When monoclinic Ta2Pd4Ag2Hg in Cm is calculated with DFT-r2SCAN, the density of states within about 0.4 eV of the Fermi energy is 0.487 states/eV per atom.
When a neutral Ni-on-Fe antisite (NiFe) in cubic Sr2FeNiO6 in Fm-3m (supercell size: 40 atoms) is calculated with DFT-r2SCAN, the average outward displacement of the defect's nearest neighbors is 0.020 Å and the maximum displacement of a host atom from its unrelaxed position is 0.022 Å.
When the (001) surface of cubic elemental iron (Fe) in Fm-3m (slab thickness = 3.4 Å) is calculated with DFT-r2SCAN, the workfunction is 4.88 eV. When Fe (bcc, Im-3m) is measured, the work function is 4.68 eV (single crystal, (001) face).
We ran DFT (LDA) on the orthorhombic Ba3Sr2Pd (100) surface in Immm (slab thickness = 8.7 Å) (remark: doubtful: it includes the strain energy of another functional's geometry) and found that its surface formation energy is 0.47 J m⁻².
When orthorhombic BaCu2P4 in Fddd is calculated with DFT-r2SCAN, the density of states within about 0.4 eV of the Fermi energy is 0.148 states/eV per atom.
We ran mBEEF on a neutral Ta-on-Sb antisite (TaSb) in tetragonal Ti5TaSb2 in P-4m2 (32-atom host supercell, chemical potentials taken from the elemental phases) (remark: doubtful: it includes the strain energy of another functional's geometry) and found that its ΔEf is 1.21 eV.
When a neutral Y vacancy in YCu6O8 in Fm-3m (60-atom cell, from the pure elements) is calculated with r²SCAN+D3(BJ)-ATM (remark: doubtful: it includes the strain energy of another functional's geometry), the ΔEf is 12.50 eV.
When the rhombohedral FePt4 (10-11) surface in R-3m (slab thickness = 4.7 Å) is calculated with DFT-PBEsol, the net magnetic moment μ is 0.76 μ_B/atom.
When monoclinic Be2Zn3SSe4 in Cm is calculated with DFT-PBEsol, the G_VRH is 37.62 GPa, the Hill-averaged Young's modulus is 96.17 GPa, the Poisson's ratio from the Hill-averaged bulk and shear moduli is 0.278, the vL (polycrystal) is 5.039 km s⁻¹ and the transverse wave speed cT in a polycrystalline solid is 2.792 km s⁻¹.
We ran DFT-PBEsol on tetragonal RuCo2PtAl4 in P4/mmm and found that its average volume per atom is 12.6 Å³ per atom.
We ran DFT-r2SCAN on Ta at the Sr position (TaSr) (next to 6 Ba and 8 Sr) in tetragonal Ba3Sr4 in I4/mmm (sublattice concentration 1/20) and found that its density of states within about 0.4 eV of the Fermi energy is 1.513 states/eV per atom.
When rhombohedral CaYSeS in R3m is calculated with DFT-r2SCAN, the density of states within about 0.4 eV of the Fermi energy is 0.346 states/eV per atom.
When tetragonal Ir2PtAl2Co in I4/mmm is calculated with DFT-PBEsol, the density of states within about 0.4 eV of the Fermi energy is 0.796 states/eV per atom, the spin polarisation of the electronic states near the Fermi level is -45.76 %, the G_VRH is 95.04 GPa, the Hill-averaged Young's modulus is 251.7 GPa, the highest phonon frequency at q = 0 for the cell used in the calculation is 372.1 cm^-1 and the largest local spin magnetic moment μ_spin is 1.780 μ_B.
When rhombohedral Ag4Sn2Se5 in R-3m is calculated with BLYP, the density of states within about 0.4 eV of the Fermi energy is 0.473 states/eV per atom.
We ran DFT-HSE06 on the (101) surface of Nb3Pd2 in I4/mmm (8.3 Å film) and found that its density of states within about 0.2 eV of the Fermi energy is 0.670 states/eV per atom.
We ran DFT-r2SCAN on the trigonal Ta2W (10-11) surface in P-3m1 (slab thickness = 9.2 Å) and found that its workfunction is 3.39 eV.
When the monoclinic ScCuSSe (100) surface in C2/m (slab thickness = 18.6 Å) is calculated with DFT (LDA) (remark: doubtful: it includes the strain energy of another functional's geometry), the surface formation energy is 0.55 J m⁻².
We ran DFT-r2SCAN on a neutral vacancy on the Ge sublattice (VGe) (site 1 of 2) in monoclinic TiGe3O8 in P2/m (48-atom host supercell, chemical potentials taken from the elemental phases) and found that its ΔEf is 11.91 eV.
When a neutral vacancy on the Al sublattice (VAl) in rhombohedral yttrium monoaluminate (YAlO3) in R-3c (supercell size: 40 atoms) is calculated with DFT (LDA), the M_tot per cell is 2.999 μ_B and the largest local spin magnetic moment μ_spin is 0.343 μ_B.
We ran rVV10 on rhombohedral Ge4TeSe3 in R-3m and found that its G_VRH is 17.53 GPa, its Hill-averaged Young's modulus is 43.75 GPa, its elastic stiffness constant C11 is 88.06 GPa, its elastic stiffness constant C12 is 25.95 GPa, its elastic stiffness constant C13 is 14.49 GPa and its elastic stiffness constant C33 is 25.41 GPa.
When a neutral Ru interstitial (Ru_i) in orthorhombic RuNiAl12 in Amm2 (supercell size: 28 atoms) is calculated with HSEsol, the density of states within about 0.4 eV of the Fermi energy is 0.313 states/eV per atom.
We ran DFT-HSE06 on tetragonal zirconium orthogermanate (ZrGeO4) in P4/nbm and found that its electron band mass is 1.12 m_e.
When rhombohedral Ag2Cu4Al in R3m is calculated with SG4, the density of states within about 0.4 eV of the Fermi energy is 0.300 states/eV per atom.
We ran N12 on the monoclinic Ag5Cu2 (100) surface in C2/m (slab thickness = 9.5 Å) and found that its density of states within about 0.2 eV of the Fermi energy is 0.299 states/eV per atom.
When a neutral Pd-on-Au antisite (PdAu) in orthorhombic PdAu in Pmma (supercell size: 32 atoms) is calculated with DFT-PBEsol, the density of states within about 0.4 eV of the Fermi energy is 1.036 states/eV per atom.
We ran DFT-r2SCAN on the rhombohedral MgNi6Ga8 (0001) surface in R-3 (slab thickness = 9.6 Å) and found that its average nearest-neighbor distance is 2.407 Å, its geometric slab thickness excluding atomic radii is 8.125 Å and its shortest interatomic distance is 2.389 Å.
When CuPd5Au6In4 in Fmmm is calculated with PET-OMAD-S (machine-learned potential), the G_VRH is 38.25 GPa, the Hill-averaged Young's modulus is 105.7 GPa, the highest phonon frequency at q = 0 for the cell used in the calculation is 185.2 cm^-1, the alloy formation enthalpy from the Pmmm parent compounds Pd3Au3In2 and Cu3Au3In2 is 1.485 meV/atom, the Poisson's ratio from the Hill-averaged bulk and shear moduli is 0.381 and the vL (polycrystal) is 3.757 km s⁻¹.
We ran HISS on the tetragonal La4Cu2O (100) surface in I4/mmm (slab thickness = 4.9 Å) and found that its density of states within about 0.2 eV of the Fermi energy is 0.998 states/eV per atom.
When O at the N position (ON) (site 2 of 4) in monoclinic Sc5Al3N8 in P2/m (sublattice concentration 1/16) is calculated with r²SCAN+D3(BJ)-ATM, the calculated largest Eg near the Fermi energy is 0.918 eV and the calculated HOMO-LUMO energy gap ΔEHL is 0.000 eV.
We ran DFT (LDA) on the rhombohedral InAl3N4 (11-20) surface in R3m (slab thickness = 4.8 Å) and found that its CBM depth below vacuum is 4.42 eV.
We ran r²SCAN+rVV10 on Ga at the Al position (GaAl) (site 1 of 3) in rhombohedral Ag5Al3 in R3m (sublattice concentration 1/12) and found that its density of states within about 0.4 eV of the Fermi energy is 0.259 states/eV per atom.
We ran DFT-PBEsol on Zn at the Sn position (ZnSn) in cubic IrSn2 in Fm-3m (sublattice concentration 1/16) and found that its density of states within about 0.4 eV of the Fermi energy is 0.459 states/eV per atom.